r2SCAN ΔSCF on r2SCAN+rVV10 geometries gives a C atom (in C9H15Pt; bonded to H, 2 C and Pt, and to Ir of the surface) of the adsorbed product of the step Pt(MeCp)Me3 → C9H15Pt* + H* (Pt(MeCp)Me3 dissociates at a C-H bond of the ring's methyl) on Ir(111) with one fcc-bound O atom per four top-layer Ir atoms (2×2 periodicity) (coverage 0.98 per nm²) (remark: its lab check passed, but had no case like this; the product may have lower forms) a binding energy of the C 1s photoemission line (zero at the Fermi level, calibrated using one measured line) of 284.29 eV. RPBE gives SiC (carborundum) (space group P63mc) (4H polytype, in biaxial tension in (11-20), equal strains in the plane, free along its normal) an average in-plane true stress at 0.8% biaxial strain of 4.08 GPa, an average in-plane true stress at 2% biaxial strain of 9.83 GPa, an average in-plane true stress at 4% biaxial strain of 18.4 GPa, an average in-plane true stress at 6% biaxial strain of 25.5 GPa, an average in-plane true stress at 8% biaxial strain of 31.2 GPa and an average in-plane true stress at 10% biaxial strain of 35.5 GPa. DD-PBE0 on HSE06 geometries predicts that the Cr_Si defect in β-trisilicon tetranitride (charge -2, spin 2, about Cs symmetry, nucleus: Si with 4 N at 1.64 to 1.76 Å, 2.93 Å from the atom with the most spin, mean of 2 alike) (remark: the isotropic part lacks core polarization) has a ²⁹Si isotropic hyperfine coupling constant of -6.16 MHz and an anisotropic HF interaction constant b for ²⁹Si (defined by A∥ = a + 2b) of -0.49 MHz. HSE06 on r2SCAN geometries predicts that an O atom (bonded to 2 In, 1 Ga and 1 Zn; 2.58 Å from the defect) at an O vacancy (charge +2; the missing O was bonded to 2 Ga and 1 Zn; nearest metals Ga at 2.1 Å, Zn at 2.2 Å, Ga at 2.6 Å, Zn at 3.0 Å and In at 3.2 Å) in a-InGaZnO4 (remark: such values missed their lab check; a learned potential made the glass) has a ¹⁷O quadrupolar coupling constant C_Q of -3.10 MHz. DD-r2SCAN predicts that the Lu_Hf defect in monoclinic hafnium dioxide (space group P21/c) (net spin 2 μB at charge +1 and 1 μB at charge 0) (remark: the same atoms are lower as another defect; such values missed their lab check) has a ħΩ (charge +1, +1/0 configuration coordinate) of 26 meV, a structural relaxation energy of the q = 0 state from the atomic positions of the q = +1 state of 1.16 eV, a Huang-Rhys parameter for charge state 0, from the relaxed geometry of charge state +1 of 34, a ħΩ (charge 0, +1/0 configuration coordinate) of 29 meV and a PL FWHM (0 K, electron capture, initial charge +1) of 0.47 eV. r2SCAN meta-GGA predicts that Al_Si–H_i in elemental silicon-I (charge 0, Cs symmetry, local vibrational mode: the 2nd highest of 2) (remark: less sure, as it changed much in a smaller cell) has a deuterium isotopic shift Δν in the harmonic approximation (D substituted for the defect H) of -171.1 cm^-1, a ratio of harmonic wavenumbers before and after replacing the H atom in the defect with deuterium of 1.290 and a harmonic frequency shift on substituting ³⁰Si for ²⁸Si at a neighboring site 1.51 Å from the defect H atom of -2.5 cm^-1. ωB97M-V/SMD//B3LYP-D4 gives the Si-O bond-breaking reaction of the SiON model cluster Si(NH2)2(OH)-OSiH3 by acid hydrolysis with H3O⁺ as the aqueous etchant (3 further explicit waters, etchant at 1 mol/L, associative path) (remark: this method missed its lab check; probably overstates the barrier, as another protonated group would leave first) a contribution of the gas-phase electronic energy to Δ‡G at T = 25 °C of 49.8 kJ mol⁻¹, a solvation contribution to the Gibbs free energy of activation (implicit solvent, 25 °C) of 4.7 kJ mol⁻¹, a ΔZPE‡ at 25 °C of -8.4 kJ mol⁻¹, a thermal enthalpy correction to ΔG‡ (excluding ZPE) at 25 °C of -6.7 kJ mol⁻¹ and an entropic contribution (−TΔS‡) to the Gibbs free energy of activation at 25 °C of 16.8 kJ mol⁻¹. CCSD(T)//ωB97X-D3(BJ) gives gaseous Se(SiMe3)Cl (name: chloro(trimethylsilyl)selenium) (remark: not checked against measurements) an IE_v of 8.71 eV, an adiabatic ionization energy of 8.45 eV, an electron affinity (vertical) of 0.31 eV, an AEA of 1.75 eV and a vertical detachment energy of the anion of 3.06 eV. LAK on r2SCAN geometries predicts that an In atom (neighbours O at 2.00, 2.05, 2.08 and 2.10 Å; nearest metal Ga at 3.39 Å; 3.41 Å from the defect) at interstitial H (charge 0; as H on metal; nearest metals Zn at 1.7 Å, Ga at 3.0 Å, Zn at 3.4 Å, In at 3.4 Å and In at 3.5 Å) in a-In–Ga–Zn–O with cation ratio In:Ga:Zn = 2:1:2 (remark: a learned potential made the glass; the structure isn't a minimum in HSE06; this form is never the stable one in HSE06) has a site-projected s spin magnetisation (PAW sphere) of -0.001 electrons, a p-orbital spin population in the atom's PAW sphere of -0.001 electrons and a d spin density integrated over the atom's PAW sphere of 0.000 electrons. LAK + Landauer transport gives the fcc Ir(111) / Ti-terminated C49 TiSi2(010) junction (listed from the bottom up, matched at 12:6 surface cells, strained by up to 2.1%, each crystal's close-packed rows turned from the last one's by 14°) (remark: the same calculation in r2SCAN missed its lab check on sharp joins of pure metals; an idealized interface; may not be converged) a specific resistance of 7.58 fΩ m², an average probability that an electron coming from the lower Ir is reflected of 94.8 %, a R̄ for electrons incident from the upper TiSi2 of 54.0 % and a Landauer–Büttiker conductance per unit area of 0.09811 ×10¹⁵ S/m². ωB97X-D3(BJ) predicts that gaseous In(iPr)2 (name: diisopropylindium) has a zero point energy (ZPE) of 5.049 eV. a collision-limit estimate on CCSD(T)//PBE0-D3(BJ) predicts that the gas-phase reaction BiCl2(NMe2) → BiCl2 + NMe2 (remark: not checked against measurements) has a log10(k∞,max/s⁻¹) at 200 °C of -2.4, a log10(k∞,max/s⁻¹) at 300 °C of 1.4 and a log10(k∞,max/s⁻¹) at 400 °C of 4.0.